DFT results

LaLi₄P₂(0001) surface (R3̄m) by r²SCAN → work function 2.0 eV
CuZr₃O(010) surface (Cmcm) by r2SCAN+rVV10 → work function 3.7 eV